Simulation summary

Calculations on oxygen-deficient ferroelectric o-phase Hf0.5Zr0.5O2 (Pca2_1), uncompensated, O-site vacancy fraction 1.56% ((001) film with ε_xx = ε_yy = 0% in the film plane, one Hf16Zr16O63 SQS supercell, homogeneous reversal via space group Pbcm, O atoms traversing the cation planes) with HSE06 on r²SCAN+rVV10 geometries (remark: not checked against measurements) yield a switching barrier of 174.7 meV per formula unit. Calculations on Fe on Ga's site next to Sn on Ga's site in wurtzite GaN (P63mc) (charge +1, spin 5/2, about Cs symmetry, nucleus: Ga with 4 N at 1.94 to 1.95 Å, 3.17 Å from the atom with the most spin, mean of 2 alike) with DD-PBE0 on HSE06 geometries (remark: the isotropic part lacks core polarization) yield an isotropic ⁶⁹Ga hyperfine coupling a of 6.26 MHz and an axial ⁶⁹Ga hyperfine coupling b (A∥ = a + 2b) of 1.03 MHz. Calculations on Er on the Ge site in cristobalite-like GeSe2 (I-42d, tetragonal) (Δμ_i = 0 for all elements, relative to the elemental phases) with rev-vdW-DF2 with HSE06 band edges (remark: not converged with the cell's size; the guest's 4f shell is frozen; not checked against measurements) yield a formation energy with Fermi level in mid gap of -2.30 eV and a most stable charge with Fermi level in mid gap of -1 e. Calculations on the ligand transfer F* + AlCl(CH3)2 → CH3* + AlFCl(CH3), which hands CH3 to a top Zr atom (originally bonded to 6 F; already with 1 CH3 in place of as many F) on β-phase ZrF4(100) (1.54 nm² surface cell) with r²SCAN+rVV10 (remark: not checked against measurements) yield an adsorption energy before reaction (negative if bound) of -1.77 eV, a reaction energy (from the separated reactants to the adsorbed products, before desorption) of -0.89 eV and a reaction energy (from the separated reactants to the separated products, in the surface's lowest form found) of 0.61 eV. With LAK on r²SCAN geometries, we obtain for a Zn atom (bonded to 4 O; 2.40 Å from the defect) at interstitial H (charge +1; as a hydroxyl; nearest metals Zn at 2.3 Å, Zn at 2.4 Å, Ga at 2.5 Å, Zn at 2.8 Å and Zn at 3.0 Å) in amorphous gallium-zinc oxide (1:2 Ga:Zn) (remark: such values missed their lab check; a learned potential made the glass; the sign means little, as η is near 1) a quadrupole coupling C_Q of ⁶⁷Zn of -14.2 MHz. Calculations on a Ga atom (bonded to 5 O; 3.88 Å from the defect) at an O vacancy (charge 0; the missing O was bonded to 1 In and 2 Zn; nearest metals Zn at 1.6 Å, In at 1.6 Å, Zn at 1.9 Å, Ga at 3.4 Å and Ga at 3.6 Å) in a-In–Ga–Zn–O with cation ratio In:Ga:Zn = 1:2:1 with r2SCAN (remark: not checked against measurements; a learned potential made the glass; with the core hole its sign may differ) yield an initial-state Ga 1s binding-energy shift (relative to its element's mean in the defect-free film) of -0.13 eV and an initial-state Ga 1s binding-energy shift (relative to the same atom without the defect) of -0.05 eV. Calculations on the reaction COH* → OH* + C* on Si-terminated HfSi(210) (axes b < c < a) with harmonic transition-state theory on rev-vdW-DF2 (remark: this method missed its lab check on barriers) yield a log10 of the forward rate constant in s⁻¹ (200 °C) of 6.9, a log10 of the forward rate constant in s⁻¹ (300 °C) of 8.0 and a log10 of the forward rate constant in s⁻¹ (400 °C) of 8.8. With r²SCAN+rVV10, we obtain for the etch step *InCl2 + Cl2(g) → *InCl2-Cl + Cl (on 1 P), where Cl is shared with In (Cl2 splitting its Cl-Cl bond; once the site has reacted with 2 Cl2) on (110)-oriented InP with a clean surface (1.47 nm² surface cell) (remark: the reference surface relaxed to a lower form) a zero-point correction to the reaction energy (from the separated reactants to the product) of 0.03 eV.